Task: estimate the r²SCAN result for LiRu₂B₂ (space group I4/mmm).
Answer: magnetization M 0.09 Bohr magnetons per atom

Q: What does r²SCAN give for TiNiGe (space group Pnma)?
A: The magnetization M is 0.00 Bohr magnetons per atom.

Task: estimate the r²SCAN result for SrCa₂Ge₂O₇ (space group I4/mmm).
Answer: magnetization M 0.00 Bohr magnetons per atom

Q: What does r2SCANh give for Ba₂LuNbO₆ (space group Fm3̄m)?
A: The magnetization M is 0.00 Bohr magnetons per atom.

Task: estimate the r²SCAN result for Be3B2O6 (space group P31m).
Answer: magnetization M 0.00 Bohr magnetons per atom

Q: What does GGA-PBE give for L10 CoNi?
A: The magnetization M is 1.18 Bohr magnetons per atom.
Experimentally, Co0.5Ni0.5 (alloy, Fm-3m) has a saturation moment per atom of 1.14 μB.

Task: estimate the r²SCAN result for LaP2 (space group Pnma).
Answer: magnetization M 0.00 Bohr magnetons per atom

Q: What does r2SCAN+rVV10 give for TlInSi₂Se₆ (space group Fdd2)?
A: The magnetization M is 0.00 Bohr magnetons per atom.

Task: estimate the r²SCAN result for Cr₄NiAs₅ (space group C2).
Answer: magnetization M 0.61 Bohr magnetons per atom

Q: What does r²SCAN give for Li₃Pt₂H₁₂ (space group P4̄m2)?
A: The magnetization M is 0.00 Bohr magnetons per atom.

Q: What does r²SCAN give for MgCuAs (space group Pmmm)?
A: The magnetization M is 0.00 Bohr magnetons per atom.

Q: What does r2SCAN+rVV10 give for PaCI (space group C2/m) (remark: the magnetic order is undecided)?
A: The magnetization M is 0.00 Bohr magnetons per atom.